First-principles data

diamond cubic Si, Al_Si-Se_Si pair, charge 0, spin 1/2, about C3v symmetry, nucleus: Si with 4 Si at 2.35 to 2.36 Å, 5.83 Å from the atom with the most spin, mean of 3 alike by r2SCAN on HSE06 geometries (remark: probably depends on the cell's size) → spin-up minus spin-down electron count in the atom's Voronoi cell 0.005 electrons
α-cristobalite SiO2(101) with a single-silanol density of 4.9 nm⁻², band of the antisymmetric C-H stretch of CH3 bonded to O (6 modes per cell) at the reacting site after the step Hf-O-H* + Ti(OMe)4 → Hf-O-Ti(OMe)3* + MeOH (earlier: HfCl4 binds at O-H and loses Cl as HCl, then H2O replaces the grafted group's Cl with OH, releasing HCl (three times)), 1.6 nm² surface cell by rev-vdW-DF2 (remark: such values missed their lab check in r2SCAN+rVV10; the product may have lower forms) → ω_harm (intensity-weighted mean) 2991 cm-1
cleavage of the Si–Br bond by water, assisted by H3PO4, in the Si(SiH3)3–Br cluster model of halogen-etched silicon in aqueous solution, 3 additional explicit water molecules, 1 M etchant, associative mechanism by ωB97M-V/SMD//B3LYP-D4 (remark: this method missed its lab check; another of the molecules may react from a side branch more easily; rough, as its top isn't a saddle) → continuum solvation contribution to ΔG‡ at 25 °C 12.0 kJ/mol, ZPE contribution to ΔG‡ at 25 °C 6.7 kJ/mol, ΔH‡_thermal (25 °C, excl. ZPE) -0.6 kJ/mol, −TΔ‡S (25 °C) 57.9 kJ/mol
Os2Al3 (I4/mmm), free-standing 0.66 nm thick (110) film, 3 atomic layers, 300 K, current along [1-1-1] by PBEsol + non-self-consistent spin-orbit coupling on rescaled r2SCAN geometries (remark: not checked against measurements) → Sharvin conductance per unit width with EF shifted by -0.2 eV 3.70 G₀/nm, Sharvin conductance per unit width with EF shifted by -0.1 eV 4.74 G₀/nm, Sharvin conductance per unit width with EF shifted by +0.1 eV 3.57 G₀/nm, Sharvin conductance per unit width with EF shifted by +0.2 eV 3.12 G₀/nm
ZB GaAs, Cu_Ga-Li_i pair, charge -1, atom: Cu with 4 As at 2.32 to 2.42 Å and 1 Li at 2.38 Å, part of the defect by PBEsol ΔSCF on r2SCAN geometries (remark: such values missed their lab check, which had only other elements; one k-point can split like atoms by about 0.3 eV) → Cu 2p XPS chemical shift vs. Cu on the Ga site (q = -2) 0.44 eV
monoclinic ZrO2, C_O-Ca_Zr pair, charge -1, spin 1/2, on the O site with 3 Zr at a mean 2.09 Å, about C1 symmetry, nucleus: Zr with 6 O at 2.05 to 2.31 Å and 1 C at 2.25 Å, 2.25 Å from the atom with the most spin by PBEsol on HSE06 geometries (remark: the isotropic part lacks core polarization) → anisotropic component (A∥ − A_iso)/2 of the ⁹¹Zr hyperfine tensor -1.83 MHz
formation of Mo(PF3)* and NH* from Mo(NH)(PF3)* on the Mo/N-terminated (001) facet of β-phase Mo2N by harmonic transition-state theory on r2SCAN+rVV10//rev-vdW-DF2 (remark: the same calculation in rev-vdW-DF2 missed its lab check on barriers; close to its periodic image, so may depend on the cell's size; only an estimate, as no saddle converged) → log10 of the forward rate constant in s⁻¹ at 200 °C 7.9, log10 of the forward rate constant in s⁻¹ at 300 °C 9.1, log10 of the forward rate constant in s⁻¹ at 400 °C 9.9, log10 of the reverse rate coefficient in s⁻¹ per surface site at 300 °C, for unit coverages of the reacting species 13.1
Cl at the Σ17 (530)[001] symmetric tilt grain boundary in bcc W, one solute atom per 0.88 nm² by RPBE (remark: only its sign in r2SCAN was checked against measurements) → ΔW_sep per solute atom (Rice-Wang), solute at the most stable site of either fracture surface, negative for embrittlement -5.03 eV
non-crystalline InGaZnO4, O atom (bonded to 4 In; 3.90 Å from the defect) at an O vacancy holding one H (charge -1; as H on metal; the missing O was bonded to 3 In and 1 Zn; nearest metals In at 2.1 Å, In at 2.1 Å, In at 2.4 Å, Zn at 2.4 Å and Zn at 3.0 Å) by DFT (r2SCAN) (remark: such values missed their lab check; a learned potential made the glass; it may ionize in a larger cell; metals trap two of the electrons, and in HSE06 such forms are almost never as stable as charge +1) → ¹⁷O quadrupolar coupling constant C_Q 3.14 MHz, η (EFG) 0.72
bare Mo(110), F atom (bonded to C, and to Mo of the surface) of intact adsorbed CH3F, coverage 0.89 per nm² by r2SCAN+rVV10 → r(F-C) 1.42 Å, r(F_ads–Mo_surf) 2.37 Å, z − z(top heavy atom of the adsorbate-free surface) 2.4 Å
8-layer stack of BN in Ab Bc Ca Ab Bc Ca Ab Bc stacking, site order: bottom to top, uppercase = anion by rev-vdW-DF2 (remark: not checked against measurements; this method probably binds layers somewhat too strongly) → interlayer binding energy per van der Waals gap 21.53 meV/Å^2
SiO2 on Si(001) under 1.5% biaxial compression, Si atom (bonded to 4 O at 1.60 to 1.62 Å; bonded to the added O; 0.3 Å into the Si from the interface) at interstitial O (charge 0; 0.1 Å into the Si from the interface) in a stack by hybrid DFT (HSE06) (remark: one small model of the interface) → silicon partial atomic charge (IAO scheme, ground state) 1.80 e